First-principles data

- LiZnGaSe3 [Cm]: r2SCAN+rVV10 cell volume per atom 23 Å³ per atom
- CsMgH3 [R-3m]: r2SCAN meta-GGA net magnetization 0.0 μB/atom
- YAgIn2 [Cmcm]: r2SCAN, with independent particles extinction coefficient κ of the film at a wavelength of 365 nm 3.06, thin-film refractive index (n) at λ = 365 nm 2.40
- Sc2Pt4Al3 [Cmce], (001) facet: r2SCAN meta-GGA work function φ 4.1 eV
- AsS2 [P2_1], (21-2) facet: r2SCAN+rVV10 E_surf 0.2 J m-2
- ZrZn [Pm-3m], (221) facet: r2SCAN+rVV10 work function φ 3.8 eV
- Co5Si2B [I4/mcm]: r2SCAN, from the optical spectrum ħω_p (Drude) 2.76 eV
- MnPtF6 [R-3]: HSE06 hybrid DFT calculated Eg^dir 3.07 eV